First-principles data

We ran PBEsol on the AgAlCu2(110) surface (#99) (6.5 Å thick film) and found that its surface energy is 1.28 J/m².
We ran PBEsol on the CdMg2S5Zn2(100) surface (#119) (7.8 Å thick film) and found that its surface energy is 0.53 J/m².
We ran MACE-MPA-0 (machine-learned potential) on the Al4CoNi2(100) surface (#12) (8.7 Å thick film) and found that its surface energy is 1.45 J/m².
When the (10-10) surface of Sc4AgIn2Ga (R-3m) (5.6 Å film) is calculated with PBEsol, the surface energy is 1.33 J/m².
When the (101) surface of Rh2CoAl3 (P4/mmm) (11.1 Å film) is calculated with PBEsol, the surface energy is 2.73 J/m².
When the AuBaPd2(10-10) surface (#166) (6.7 Å thick film) is calculated with MS-B86bl (remark: doubtful: it includes the strain energy of another functional's geometry), the surface energy is 0.98 J/m².
When the Cu4La3Ru2(001) surface (#12) (8.0 Å thick film) is calculated with r2SCAN+SOC, the surface energy is 1.03 J/m².
When the AlIn4P5(100) surface (#119) (8.2 Å thick film) is calculated with PET-OMAD-S (machine-learned potential), the surface energy is 0.74 J/m².
We ran r2SCAN on the AuNiPd2(11-20) surface (#166) (4.1 Å thick film) and found that its surface energy is 1.64 J/m².
When the (100) surface of MgAgCu2 (I-4m2) (5.8 Å film) is calculated with PBEsol, the surface energy is 1.31 J/m².
We ran TM on the AuSiY(10-10) surface (#189) (6.0 Å thick film) (remark: doubtful: it includes the strain energy of another functional's geometry) and found that its surface energy is 1.84 J/m².
We ran MACE-MPA-0+D3(BJ) (machine-learned potential) on the BRbS3(001) surface (#14) (5.6 Å thick film) and found that its surface energy is 0.44 J/m².
When the Ag2SiTe3(010) surface (#36) (3.8 Å thick film) is calculated with HSE12s (remark: doubtful: it includes the strain energy of another functional's geometry), the surface energy is 0.18 J/m².
We ran MACE-MPA-0 (machine-learned potential) on the (11-20) surface of Hf3O (P6322) (5.5 Å film) and found that its surface energy is 2.11 J/m².
When the CdHg2Se5Zn2(100) surface (#44) (4.2 Å thick film) is calculated with SG4 (remark: doubtful: it includes the strain energy of another functional's geometry), the surface energy is 0.20 J/m².
We ran r2SCAN on the (001) surface of AgAl (Pmmn) (18.9 Å film) and found that its surface energy is 1.47 J/m².
We ran PET-OMat-S (machine-learned potential) on the (010) surface of Hf2CuGe (P21/m) (11.2 Å film) and found that its surface energy is 1.84 J/m².
We ran PBEsol on the Al4FeMn(101) surface (#123) (11.3 Å thick film) (remark: doubtful) and found that its surface energy is 2.33 J/m².
When the PTe2Y3(10-10) surface (#164) (3.6 Å thick film) is calculated with PET-OMat-S (machine-learned potential), the surface energy is 0.88 J/m².
When the As5Sc6Se(010) surface (#12) (11.5 Å thick film) is calculated with r2SCAN+rVV10+SOC (remark: doubtful: it includes the strain energy of another functional's geometry), the surface energy is 1.76 J/m².
We ran PET-OMat-S (machine-learned potential) on the La2PSb2Sc2(100) surface (#139) (9.6 Å thick film) and found that its surface energy is 0.65 J/m².
When the Be2SSe4Zn3(100) surface (#119) (5.7 Å thick film) is calculated with SevenNet-l3i5 (machine-learned potential), the surface energy is 0.39 J/m².
We ran r2SCAN on the BaGa2Si2(110) surface (#63) (11.9 Å thick film) and found that its surface energy is 0.88 J/m².
We ran r2SCAN on the HfOTi2(100) surface (#65) (4.6 Å thick film) and found that its surface energy is 1.96 J/m².